thallium yttrium neptunium sulfide (Tl3Y3NpS8) (R-3m) / r²SCAN+rVV10 / electron density of states mass: 7.5 m_e / effective density of conduction states at 300 K: 5.2e+20 per cm³ / distance to the next conduction band of its spin: 0.02 eV / hole mass: 0.43 m_e / hole density of states mass: 0.48 m_e / effective density of valence states at 300 K: 8.3e+18 per cm³
schafarzikite-type NiSb2O4 / r²SCAN+U / electron density of states mass: 1.7 m_e / effective density of conduction states at 300 K: 5.5e+19 per cm³ / distance to the next conduction band of its spin: 0.30 eV / hole mass: 2.5 m_e / hole density of states mass: 8.6 m_e / effective density of valence states at 300 K: 6.3e+20 per cm³